DFT results

r2SCAN + a Boltzmann size-effect model gives D022 Al3Hf ((100) top surface, current along [010], single crystal with fully diffuse surfaces, D022 structure) (remark: not checked against measurements; its bulk resistivity comes from a calculation that missed its lab check) a thin-film resistivity at 295 K (5 nm thick) of 29.9 μΩ cm, a thin-film resistivity at 295 K (10 nm thick) of 20.2 μΩ cm and a thin-film resistivity at 295 K (20 nm thick) of 14.6 μΩ cm.
RPBE + a Boltzmann size-effect model predicts that fcc Pb (averaged over orientations, single crystal with fully diffuse surfaces) (remark: the lattice has imaginary phonons at 295 K in one or more functionals) has a thin-film resistivity at 295 K (5 nm thick) of 24.6 μΩ cm, a thin-film resistivity at 295 K (10 nm thick) of 20.1 μΩ cm, a thin-film resistivity at 295 K (20 nm thick) of 17.8 μΩ cm and a thin-film resistivity at 295 K (50 nm thick) of 16.6 μΩ cm.
r2SCAN + a Boltzmann size-effect model predicts that L12 Cu3Pd ((001) top surface, current in that plane and perpendicular to [100], single crystal with fully diffuse surfaces) (remark: not checked against measurements; its bulk resistivity comes from a calculation that missed its lab check) has a thin-film resistivity at 295 K (5 nm thick) of 7.95 μΩ cm, a thin-film resistivity at 295 K (10 nm thick) of 5.79 μΩ cm and a thin-film resistivity at 295 K (20 nm thick) of 4.42 μΩ cm.
r2SCAN + a Boltzmann size-effect model predicts that ScPd intermetallic [Pm-3m] ((001) top surface, current in that plane and perpendicular to [100], single crystal with fully diffuse surfaces) (remark: not checked against measurements; its bulk resistivity comes from a calculation that missed its lab check) has a thin-film resistivity at 295 K (5 nm thick) of 14.6 μΩ cm, a thin-film resistivity at 295 K (10 nm thick) of 12.6 μΩ cm and a thin-film resistivity at 295 K (20 nm thick) of 11.4 μΩ cm.
r2SCAN with spin–orbit coupling + a Boltzmann size-effect model predicts that Heusler Cu2ZrAl [Fm-3m] (averaged over orientations, single crystal with fully diffuse surfaces) (remark: not checked against measurements; its bulk resistivity comes from a calculation that missed its lab check) has a thin-film resistivity at 295 K (5 nm thick) of 29.0 μΩ cm, a thin-film resistivity at 295 K (10 nm thick) of 22.8 μΩ cm, a thin-film resistivity at 295 K (20 nm thick) of 19.7 μΩ cm and a thin-film resistivity at 295 K (50 nm thick) of 18.0 μΩ cm.
r2SCAN + a Boltzmann size-effect model gives 211 MAX phase AlCV2 (averaged over orientations, single crystal with fully diffuse surfaces) (remark: not checked against measurements; its bulk resistivity comes from a calculation that missed its lab check) a thin-film resistivity at 295 K (5 nm thick) of 47.7 μΩ cm, a thin-film resistivity at 295 K (10 nm thick) of 38.5 μΩ cm, a thin-film resistivity at 295 K (20 nm thick) of 33.7 μΩ cm and a thin-film resistivity at 295 K (50 nm thick) of 31.0 μΩ cm.
r2SCAN + a Boltzmann size-effect model predicts that the copper arsenide Cu2As [P4/nmm] ((101) top surface, current along [010], single crystal with fully diffuse surfaces) (remark: not checked against measurements; its bulk resistivity comes from a calculation that missed its lab check) has a thin-film resistivity at 295 K (5 nm thick) of 20.6 μΩ cm, a thin-film resistivity at 295 K (10 nm thick) of 16.4 μΩ cm and a thin-film resistivity at 295 K (20 nm thick) of 14.2 μΩ cm.
r2SCAN + a Boltzmann size-effect model gives hexagonal MoP ((10-10) top surface, current in that plane and perpendicular to [0001], single crystal with fully diffuse surfaces) (remark: not checked against measurements; its bulk resistivity comes from a calculation that missed its lab check) a thin-film resistivity at 295 K (5 nm thick) of 23.0 μΩ cm, a thin-film resistivity at 295 K (10 nm thick) of 18.0 μΩ cm and a thin-film resistivity at 295 K (20 nm thick) of 15.2 μΩ cm.
PBEsol + a Boltzmann size-effect model gives NaCl-type PSn (averaged over orientations, single crystal with fully diffuse surfaces) (remark: not checked against measurements; its bulk resistivity comes from a calculation that missed its lab check) a thin-film resistivity at 295 K (5 nm thick) of 16.1 μΩ cm, a thin-film resistivity at 295 K (10 nm thick) of 11.5 μΩ cm, a thin-film resistivity at 295 K (20 nm thick) of 9.11 μΩ cm and a thin-film resistivity at 295 K (50 nm thick) of 7.69 μΩ cm.
r2SCAN with spin–orbit coupling + a Boltzmann size-effect model predicts that SrAg5 [P6/mmm] (averaged over orientations, single crystal with fully diffuse surfaces) (remark: not checked against measurements; its bulk resistivity comes from a calculation that missed its lab check) has a thin-film resistivity at 295 K (5 nm thick) of 20.9 μΩ cm, a thin-film resistivity at 295 K (10 nm thick) of 14.9 μΩ cm, a thin-film resistivity at 295 K (20 nm thick) of 11.7 μΩ cm and a thin-film resistivity at 295 K (50 nm thick) of 9.61 μΩ cm.
r2SCAN + a Boltzmann size-effect model predicts that the ruthenium antimonide RuSb [Pnma] ((101) top surface, current in that plane and perpendicular to [010], single crystal with fully diffuse surfaces) (remark: not checked against measurements; its bulk resistivity comes from a calculation that missed its lab check) has a thin-film resistivity at 295 K (5 nm thick) of 91.5 μΩ cm, a thin-film resistivity at 295 K (10 nm thick) of 86.8 μΩ cm and a thin-film resistivity at 295 K (20 nm thick) of 84.6 μΩ cm.
r2SCAN + a Boltzmann size-effect model predicts that Cu3Au-type InMg3 (averaged over orientations, single crystal with fully diffuse surfaces) (remark: not checked against measurements; its bulk resistivity comes from a calculation that missed its lab check) has a thin-film resistivity at 295 K (5 nm thick) of 14.9 μΩ cm, a thin-film resistivity at 295 K (10 nm thick) of 10.7 μΩ cm, a thin-film resistivity at 295 K (20 nm thick) of 8.43 μΩ cm and a thin-film resistivity at 295 K (50 nm thick) of 6.98 μΩ cm.
r2SCAN + a Boltzmann size-effect model gives ThCr2Si2-type Co2ScSi2 ((101) top surface, current along [010], single crystal with fully diffuse surfaces) (remark: not checked against measurements; its bulk resistivity comes from a calculation that missed its lab check) a thin-film resistivity at 295 K (5 nm thick) of 36.5 μΩ cm, a thin-film resistivity at 295 K (10 nm thick) of 27.8 μΩ cm and a thin-film resistivity at 295 K (20 nm thick) of 23.1 μΩ cm.
r2SCAN + a Boltzmann size-effect model predicts that ZrNi2Si2 [I4/mmm] ((100) top surface, current in that plane and perpendicular to [010], single crystal with fully diffuse surfaces) (remark: not checked against measurements; its bulk resistivity comes from a calculation that missed its lab check) has a thin-film resistivity at 295 K (5 nm thick) of 14.0 μΩ cm, a thin-film resistivity at 295 K (10 nm thick) of 11.5 μΩ cm and a thin-film resistivity at 295 K (20 nm thick) of 10.0 μΩ cm.
r2SCAN + a Boltzmann size-effect model predicts that orthorhombic Ni2Si ((001) top surface, current along [010], single crystal with fully diffuse surfaces) (remark: not checked against measurements; its bulk resistivity comes from a calculation that missed its lab check) has a thin-film resistivity at 295 K (5 nm thick) of 25.0 μΩ cm, a thin-film resistivity at 295 K (10 nm thick) of 20.9 μΩ cm and a thin-film resistivity at 295 K (20 nm thick) of 18.7 μΩ cm.
r2SCAN + a Boltzmann size-effect model gives MgAg2Zn intermetallic [Fm-3m] ((110) top surface, current along [1-10], single crystal with fully diffuse surfaces) (remark: not checked against measurements; its bulk resistivity comes from a calculation that missed its lab check) a thin-film resistivity at 295 K (5 nm thick) of 11.0 μΩ cm, a thin-film resistivity at 295 K (10 nm thick) of 8.17 μΩ cm and a thin-film resistivity at 295 K (20 nm thick) of 6.49 μΩ cm.
r2SCAN + a Boltzmann size-effect model predicts that hexagonal close-packed Ru (averaged over orientations, single crystal with fully diffuse surfaces) has a thin-film resistivity at 295 K (5 nm thick) of 11.3 μΩ cm, a thin-film resistivity at 295 K (10 nm thick) of 8.93 μΩ cm, a thin-film resistivity at 295 K (20 nm thick) of 7.66 μΩ cm and a thin-film resistivity at 295 K (50 nm thick) of 6.91 μΩ cm.
RPBE + a Boltzmann size-effect model predicts that MgCu4In intermetallic [F-43m] (averaged over orientations, single crystal with fully diffuse surfaces) (remark: not checked against measurements; its bulk resistivity comes from a calculation that missed its lab check) has a thin-film resistivity at 295 K (5 nm thick) of 18.5 μΩ cm, a thin-film resistivity at 295 K (10 nm thick) of 14.2 μΩ cm, a thin-film resistivity at 295 K (20 nm thick) of 12.0 μΩ cm and a thin-film resistivity at 295 K (50 nm thick) of 10.7 μΩ cm.
r2SCAN + a Boltzmann size-effect model predicts that LiPd2Sn intermetallic [Fm-3m] ((001) top surface, current in that plane and perpendicular to [110], single crystal with fully diffuse surfaces) (remark: not checked against measurements; its bulk resistivity comes from a calculation that missed its lab check; the phonons aren't converged; the lattice has imaginary phonons at 295 K in one or more functionals) has a thin-film resistivity at 295 K (5 nm thick) of 20.0 μΩ cm, a thin-film resistivity at 295 K (10 nm thick) of 14.9 μΩ cm and a thin-film resistivity at 295 K (20 nm thick) of 12.0 μΩ cm.
r2SCAN + a Boltzmann size-effect model predicts that TaPd2 intermetallic [Immm] ((010) top surface, current along [100], single crystal with fully diffuse surfaces) (remark: not checked against measurements; its bulk resistivity comes from a calculation that missed its lab check) has a thin-film resistivity at 295 K (5 nm thick) of 23.3 μΩ cm, a thin-film resistivity at 295 K (10 nm thick) of 18.0 μΩ cm and a thin-film resistivity at 295 K (20 nm thick) of 15.3 μΩ cm.
r2SCAN with spin–orbit coupling + a Boltzmann size-effect model predicts that breithauptite (NiSb) [P63/mmc] (averaged over orientations, single crystal with fully diffuse surfaces) (remark: not checked against measurements; its bulk resistivity comes from a calculation that missed its lab check) has a thin-film resistivity at 295 K (5 nm thick) of 18.4 μΩ cm, a thin-film resistivity at 295 K (10 nm thick) of 13.7 μΩ cm, a thin-film resistivity at 295 K (20 nm thick) of 11.1 μΩ cm and a thin-film resistivity at 295 K (50 nm thick) of 9.59 μΩ cm.
r2SCAN + a Boltzmann size-effect model gives Al5Mo intermetallic [R-3c] ((10-11) top surface, current in that plane and perpendicular to [-12-10], single crystal with fully diffuse surfaces) (remark: not checked against measurements; its bulk resistivity comes from a calculation that missed its lab check) a thin-film resistivity at 295 K (5 nm thick) of 41.1 μΩ cm, a thin-film resistivity at 295 K (10 nm thick) of 30.6 μΩ cm and a thin-film resistivity at 295 K (20 nm thick) of 24.8 μΩ cm.
r2SCAN + a Boltzmann size-effect model predicts that Pd5ZnP [P4/mmm] ((100) top surface, current along [010], single crystal with fully diffuse surfaces) (remark: not checked against measurements; its bulk resistivity comes from a calculation that missed its lab check) has a thin-film resistivity at 295 K (5 nm thick) of 24.0 μΩ cm, a thin-film resistivity at 295 K (10 nm thick) of 18.9 μΩ cm and a thin-film resistivity at 295 K (20 nm thick) of 16.0 μΩ cm.
r2SCAN + a Boltzmann size-effect model predicts that CaZn2Al2 intermetallic [I4/mmm] ((111) top surface, current in that plane and perpendicular to [1-10], single crystal with fully diffuse surfaces) (remark: not checked against measurements; its bulk resistivity comes from a calculation that missed its lab check) has a thin-film resistivity at 295 K (5 nm thick) of 21.5 μΩ cm, a thin-film resistivity at 295 K (10 nm thick) of 16.0 μΩ cm and a thin-film resistivity at 295 K (20 nm thick) of 13.1 μΩ cm.
r2SCAN + a Boltzmann size-effect model predicts that PtIn2 [Fm-3m] ((111) top surface, current in that plane and perpendicular to [10-1], single crystal with fully diffuse surfaces) (remark: not checked against measurements; its bulk resistivity comes from a calculation that missed its lab check) has a thin-film resistivity at 295 K (5 nm thick) of 15.8 μΩ cm, a thin-film resistivity at 295 K (10 nm thick) of 10.7 μΩ cm and a thin-film resistivity at 295 K (20 nm thick) of 8.06 μΩ cm.
r2SCAN + a Boltzmann size-effect model predicts that D019 Ir3Mo ((10-10) top surface, current along [0001], single crystal with fully diffuse surfaces) (remark: not checked against measurements; its bulk resistivity comes from a calculation that missed its lab check) has a thin-film resistivity at 295 K (5 nm thick) of 20.1 μΩ cm, a thin-film resistivity at 295 K (10 nm thick) of 17.4 μΩ cm and a thin-film resistivity at 295 K (20 nm thick) of 15.8 μΩ cm.
PBEsol + a Boltzmann size-effect model gives SrPt3Al2 intermetallic [P6/mmm] (averaged over orientations, single crystal with fully diffuse surfaces) (remark: not checked against measurements; its bulk resistivity comes from a calculation that missed its lab check; the lattice has imaginary phonons at 295 K in one or more functionals) a thin-film resistivity at 295 K (5 nm thick) of 47.1 μΩ cm, a thin-film resistivity at 295 K (10 nm thick) of 33.7 μΩ cm, a thin-film resistivity at 295 K (20 nm thick) of 26.5 μΩ cm and a thin-film resistivity at 295 K (50 nm thick) of 22.0 μΩ cm.
r2SCAN + a Boltzmann size-effect model predicts that C54 TiSi2 [Fddd] ((111) top surface, current in that plane and perpendicular to [1-10], single crystal with fully diffuse surfaces, with a the shortest axis and c the longest) (remark: not checked against measurements; its bulk resistivity comes from a calculation that missed its lab check) has a thin-film resistivity at 295 K (5 nm thick) of 24.1 μΩ cm, a thin-film resistivity at 295 K (10 nm thick) of 18.2 μΩ cm and a thin-film resistivity at 295 K (20 nm thick) of 14.8 μΩ cm.
RPBE + a Boltzmann size-effect model gives Al5W [P6322] (averaged over orientations, single crystal with fully diffuse surfaces) (remark: not checked against measurements; its bulk resistivity comes from a calculation that missed its lab check) a thin-film resistivity at 295 K (5 nm thick) of 35.6 μΩ cm, a thin-film resistivity at 295 K (10 nm thick) of 24.9 μΩ cm, a thin-film resistivity at 295 K (20 nm thick) of 18.8 μΩ cm and a thin-film resistivity at 295 K (50 nm thick) of 14.9 μΩ cm.
PBEsol + a Boltzmann size-effect model gives beta-MgPd3 [Pm-3m] (averaged over orientations, single crystal with fully diffuse surfaces) (remark: not checked against measurements; its bulk resistivity comes from a calculation that missed its lab check) a thin-film resistivity at 295 K (5 nm thick) of 17.8 μΩ cm, a thin-film resistivity at 295 K (10 nm thick) of 13.7 μΩ cm, a thin-film resistivity at 295 K (20 nm thick) of 11.4 μΩ cm and a thin-film resistivity at 295 K (50 nm thick) of 9.90 μΩ cm.
r2SCAN + a Boltzmann size-effect model predicts that the lutetium osmium silicide LuOs2Si2 [I4/mmm] ((001) top surface, current along [100], single crystal with fully diffuse surfaces) (remark: not checked against measurements; its bulk resistivity comes from a calculation that missed its lab check) has a thin-film resistivity at 295 K (5 nm thick) of 30.5 μΩ cm, a thin-film resistivity at 295 K (10 nm thick) of 26.1 μΩ cm and a thin-film resistivity at 295 K (20 nm thick) of 23.7 μΩ cm.
r2SCAN + a Boltzmann size-effect model predicts that eta2-AlCu [C2/m] ((100) top surface, current along [010], single crystal with fully diffuse surfaces) (remark: not checked against measurements; its bulk resistivity comes from a calculation that missed its lab check) has a thin-film resistivity at 295 K (5 nm thick) of 15.1 μΩ cm, a thin-film resistivity at 295 K (10 nm thick) of 9.79 μΩ cm and a thin-film resistivity at 295 K (20 nm thick) of 6.88 μΩ cm.